1. tetragonal AlSr2NbO6 (space group P4/mmm, #123), P4/mmm order with 67% unlike pairs: HSE06@PBE calculated energy gap 4.14 eV
2. rhombohedral BeHg3S4 (space group R3m, #160): HSE06 average volume per atom 23.0 A^3/atom
3. orthorhombic Rh5CoAl6 (space group Cmmm, #65): optB86b-vdW (remark: doubtful: it includes the strain energy of another functional's geometry) formation energy per atom -0.98 eV per atom
4. trigonal Li2ThBi2 (space group P-3m1, #164): r2SCAN+SOC calculated energy gap 0.31 eV
5. trigonal CaBeNH (space group P3m1, #156): PBEsol bulk modulus B 87 GPa
6. orthorhombic Co3Al2B2 (space group Cmmm, #65): r2SCAN Debye temperature from elastic constants 644.9 K
7. Sr2FeAsO6 (space group I4/m), spins alternating (110) planes: GW (G0W0@r2SCAN) (remark: doubtful: differences from other cells or methods may come from unequal k-meshes, smearings or other settings) median optical excitation energy 8.373 eV
8. rhombohedral Ta5C4N (space group R-3m, #166): PBEsol min. optical phonon freq. at Γ (imag. as negative) 78.71 cm^-1
9. trigonal BaYCu2Ga2 (space group P-3m1, #164): vdW-DF-cx D(E) averaged from about 0.2 eV below to about 0.2 eV above EF 0.719 states/eV per atom
10. triclinic HfZn3AlGa2 (space group P1, #1): vdW-DF D(E) averaged from about 0.4 eV below to about 0.4 eV above EF 0.273 states/eV per atom
11. cubic CrRh2S4 (space group Fd-3m, #227): vdW-DF2 calculated energy gap 0.00 eV
12. orthorhombic Sn3GeO8 (space group Immm, #71): B3PW91 calculated energy gap 3.15 eV